molybdenum thermal ALD on the Mo(110) surface by alternating Mo(C6H6)(CO)3 and HCOOH pulses, doses: 10 Pa for 2 s then 100 Pa for 10 s, with 5 s purges | a mean-field microkinetic model on RPBE//rev-vdW-DF2 (worse than guessing on published processes) (remark: this model missed its lab check; the model has no sink for the precursor's carbon, so any that stays limits growth; saturation is unsure, as dense layers rebuild the surface; unlimited, CVD-like growth from an endless supply of gas, with solid C favoured; the precursor alone deposits more if its residues can form a compound) | net areal density of Mo atoms added per cycle at 400 °C 110 atoms/nm²
SiH-covered Si/Ti-terminated C54-TiSi2(131) (a < b < c setting), 1.11 nm² cell | RPBE//rev-vdW-DF2 (remark: not checked against measurements; at best metastable in rev-vdW-DF2) | mean energy of formation per adsorbate from SiH4(g) and H2(g) at 10.9 per nm² -0.14 eV
low quartz (SiO2), point defect Sb_Si, in its lowest form at each charge | DD-r2SCAN (remark: the supercell may bias an open shell's anisotropy; not checked against measurements) | dE_f/dε for biaxial strain in the (001) plane, tension positive, q = 0 -35 meV/% | strain derivative of the defect formation energy for uniaxial stress along [100] (tensile strain positive), charge state 0, minimum over defect orientations -20 meV/% | strain sensitivity of the defect formation energy under [100] uniaxial tensile stress, signed maximum over orientations (q = 0) -4 meV/%
amorphous form of InGaZnO4, O atom (neighbours Zn at 2.09 Å (which has 5 O), In at 2.14 Å (5 O), In at 2.15 Å (4 O), In at 2.15 Å (5 O); 2.48 Å from the defect) at an O vacancy holding two H (charge 0; as two H on metals; the missing O was bonded to 3 In and 1 Zn; nearest metals Zn at 1.9 Å, In at 2.2 Å, In at 2.2 Å, In at 2.3 Å and Zn at 3.0 Å) | r²SCAN (remark: not checked against measurements; a learned potential made the glass; with the core hole its sign may differ) | initial-state O 1s core-level shift (CLS) from the mean O binding energy in the defect-free film 0.38 eV | initial-state O 1s core-level shift (CLS) from the same atom's binding energy in the pristine structure 0.29 eV
acid dissociation [CrO2F(OH)] ⇌ [CrO3F]⁻ + H⁺ in water | PBE0-D3(BJ)/SMD//B3LYP-D4 with no outer waters and a literature proton hydration energy (remark: the same calculation in ωB97M-V/SMD missed its lab check; the method's mean absolute error on like measurements is 4.1 log units) | dissociation constant (pKa, 25 °C) -6.8
the reaction Ti(NH2)CpCl* → TiCpCl* + NH2* on N/Ti-terminated TiN(100) | rev-vdW-DF2 (remark: this method missed its lab check) | activation energy from the adsorbed reactant 1.27 eV
hydroxylated ZrO2(-111) in the monoclinic phase, with 4.5 bridging OH/nm², reaction Ru(tmm)(CO)3 → Ru(tmm)(CO)2* + CO (Ru(tmm)(CO)3 = tricarbonyl(trimethylenemethane)ruthenium) at a full inhibitor layer of aniline (bound by aniline + OH* → C6H6N* + H2O; 2.3 per nm²), less one molecule per cell,, 1.33 nm² cell | r2SCAN+rVV10 (remark: an unconfirmed saddle) | Bader charge on the reacting O atom in the transition state -1.22 e | Bader charge on the reacting Ru atom in the transition state 0.90 e | Bader charge on the reacting C atom in the transition state 1.18 e
the reaction Ru(cymene)(tmm)* → Ru(cyclo[C(C(CH3)2)CHCHC(CH3)CHCH])(tmm)* + H* on Ru(0001) precovered with 5.0 H per nm², 1.59 nm² cell, cymene: p-cymene, tmm: trimethylenemethane | optB88-vdW//rev-vdW-DF2 (remark: the same calculation in rev-vdW-DF2 missed its lab check on clean surfaces' barriers; the search may have missed a lower arrangement of the layer) | activation energy from the adsorbed reactant 0.28 eV | coverage-induced shift of the transition-state energy from its clean-surface value, both relative to the gas phase 0.13 eV